An O atom (bonded to 2 In, 1 Ga and 1 Zn at 1.89 to 2.31 Å) in amorphous InGaZnO4 of low density (5.24 g/cm³) (defect-free, quenched sample 7) was studied in r2SCAN with semicore states (remark: such values missed their lab check; a learned potential made the glass; the sign means little, as η is near 1), where its ¹⁷O C_Q equals -2.03 MHz.